a rearranged form of amorphous Al2O3 with OH, after adsorbing 5.4 HCl per nm², 1.11 nm² cell
functional: r2SCAN+rVV10
remark: a rebuilt layer, which a real surface needn't reach; from a provisional projection; one patch of a glass that a learned potential made
average H–O ICOHP of added H bonded to 1 O: -8.94 eV
ICOBI bond index of the H–O bonds, averaged over added H with O coordination number 1: 0.72